Simulation summary

PBEsol gives CoIr3Ni2Si3 (P3m1) a mean atomic volume of 13.5 Å³/atom.
PBE predicts that monoclinic SnZnO2 (No. 6) has a mean atomic volume of 16.1 Å³/atom.
PBEsol predicts that Hf2SnO6 (P-3m1) (on the lattice of Hf2TiO6) has a me* of 0.98 m0.
r2SCAN+rVV10 gives Ga2TeSe (P63mc) a ΔEf of -0.51 eV atom⁻¹.